First-principles data

Task: estimate the r2SCAN meta-GGA result for a (331) slab of full-Heusler Ru2TaAl.
Answer: surface energy per unit area 3.26 J/m2

Q: What does r²SCAN+U give for triclinic NdAg7Mn7InF48 (P1)?
A: The shear modulus of elasticity is 15 GPa and the E is 39 GPa.

Task: estimate the r²SCAN+rVV10 result for trigonal Ba2Pt (P-3m1) (face: (0 0 1)).
Answer: weighted surface energy of the Wulff shape 0.41 J/m2, largest {hkl} Wulff area fraction 36 %, flatness of the equilibrium crystal habit 1.74, elongation of the equilibrium morphology 1, sphericity of the Wulff shape 0.88 and formation energy of a 5-nanometer particle -0.510 eV per atom

Task: estimate the r2SCAN meta-GGA result for trigonal Li11Ga4C24 (P-3m1).
Answer: magnetic moment per atom 0.00 μB per atom

Task: estimate the r2SCAN meta-GGA result for a (211) slab of cubic Pd2TaGa (Fm-3m).
Answer: surface energy per unit area 1.81 J/m2

Q: What does DFT (PBEsol) give for La4N2F (P-3m1)?
A: The V/N is 20.9 A^3/atom.

Q: What does r2SCAN meta-GGA give for the (10-10) surface of Mg2Sn5Te8 (P-3m1)?
A: The vacuum work function is 4.89 eV.

Q: What does r2SCAN meta-GGA give for Heusler Co2FeSn?
A: The incompressibility is 182 GPa.

Task: estimate the HSE06 hybrid DFT result for tetragonal Be5Sb2Te4 (I-4m2).
Answer: calculated band gap E_g 0.90 eV

Task: estimate the r²SCAN+rVV10 result for triclinic Al19VTe10S20 (P1) (remark: the magnetic order is undecided).
Answer: highest magnetic moment on any atom 1.72 Bohr magnetons, magnetisation μ_0M 0.02 T and FM stabilisation energy against the most favourable competing order 0.0 meV per magnetic atom

Task: estimate the r²SCAN+rVV10 result for tetragonal Ti3Cu2CdGa6 (P4/mmm).
Answer: magnetic moment per atom 0.00 μB per atom

Q: What does r2SCAN meta-GGA give for orthorhombic La2RhCu2 (Cmcm)?
A: The V/N is 22.0 A^3/atom.

Task: estimate the G₀W₀@r²SCAN result for orthorhombic ordered Ba0.25Sr0.75O2 (Cmmm).
Answer: calculated G₀W₀ quasiparticle band gap 5.51 eV

Q: What does r2SCAN meta-GGA give for rhombohedral PbLaRhTiO6 (R3)?
A: The formation enthalpy is -2.45 eV per atom.

Task: estimate the HSE06 hybrid DFT result for monoclinic BaTe3O9 (P2_1/m).
Answer: calculated min. direct gap 3.44 eV, calculated energy gap including spin-orbit interaction 3.45 eV, density 5.81 g/cm^3 and decomposition energy ΔE_d (compound minus competing phases) 23 meV per atom

Q: What does r2SCAN meta-GGA give for Mg2RuH6 (Fm-3m)?
A: The V/N is 8.0 A^3/atom.

Task: estimate the r2SCAN meta-GGA result for Lu2Si2O7 (P43212).
Answer: formation enthalpy -3.48 eV per atom

Task: estimate the r²SCAN+U result for Ca4Ni3V(P2O7)4 (P1).
Answer: formation enthalpy -2.63 eV per atom

Task: estimate the DD-r²SCANH with spin-orbit coupling result for tetragonal AgInS2.
Answer: calculated band gap E_g 1.74 eV
Experiment gives it a band gap of 1.87 eV (tetragonal chalcopyrite).

Q: What does QSGW with the vertex give for 2H-SiC (P63mc)?
A: The vertex-corrected QSGW band gap is 3.71 eV and the minimum direct band gap from QSGW with vertex corrections is 5.51 eV.
In experiments on it, the band gap is 3.2 eV (2H). In experiments on SiC (cubic, F-43m), the smallest direct gap is 6.0 eV (300 K).

Q: What does r2SCAN meta-GGA give for Ta2Fe3AlSb (R3m)?
A: The magnetic moment per atom is 0.00 μB per atom.

Task: estimate the HSE06 hybrid DFT result for β-RbNdMo2O8 (remark: 4f levels left out).
Answer: calculated band gap E_g 5.11 eV

Task: estimate the r²SCAN+rVV10 result for hexagonal Sc3Zr2Bi3 (P6_3/mcm).
Answer: electronic density of states at the Fermi level N(E_F) 0.45 per eV per atom

Q: What does r2SCAN meta-GGA give for the (100) surface of HfZr3O (Pm-3m)?
A: The meta-GGA (r2SCAN) adsorption energy for *H is -0.95 eV.